First-principles data

Cu5Sn2Ti [P4/mmm, No. 123]
functional: r²SCAN
remark: metallic, and in good metals electrons carry most of the heat
K/μ: 3.16
longitudinal sound velocity: 4.63 km/s
shear sound velocity: 2.18 km/s
average sound velocity: 2.46 km/s
TD: 299 K
minimal lattice thermal conductivity (k_min): 0.84 W m⁻¹ K⁻¹

CuF12V2 [P-1, No. 2]
functional: r2SCAN+rVV10
elastic stiffness C11: 39.1 GPa
elastic stiffness C12: 14.7 GPa
elastic stiffness C13: 13.3 GPa
elastic stiffness C22: 80.3 GPa
elastic stiffness C23: 14.4 GPa
elastic stiffness C33: 39.5 GPa

Al2NiPt3 [Cmmm, No. 65]
functional: r²SCAN
ratio of absorption cross-section to particle volume for a small sphere suspended in water at wavelengths of 400 to 700 nm: 15 μm²/μm³
ratio of absorption cross-section to particle volume for a small sphere suspended in water at wavelengths of 700 to 1350 nm: 4.2 μm²/μm³

AsO8RbV2 [P-3, No. 147]
functional: r²SCAN
n-type DOS effective mass: 5.6 m_e
effective density of states in the conduction band at 300 K: 3.3e+20 cm^-3
energy offset of the second conduction band from the first: 0.56 eV
effective mass of holes: 6.5 m_e
hole density-of-states effective mass: 20 m_e
300 K effective density of valence-band states NV: 2.2e+21 cm^-3

AuCl8Ga2 [C2/m, No. 12]
functional: r2SCAN+rVV10
hole eff. mass (12° from [101]): 13 m_e

ordered Hf0.5Zr0.5Au2 [P4/mmm, No. 123]
functional: r²SCAN
Fermi-level DOS including spin-orbit effects: 0.42 per eV per atom

Nb2AuGa [P4/mmm]
functional: r²SCAN
intensity reflection coefficient at 450 nm: 48 %
intensity reflection coefficient at 550 nm: 52 %
intensity reflection coefficient at 633 nm: 55 %
intensity reflection coefficient at 650 nm: 56 %

GaHKP [P3m1, No. 156]
functional: r²SCAN
r2SCAN-calculated gap in the absence of spin-orbit effects: 2.33 eV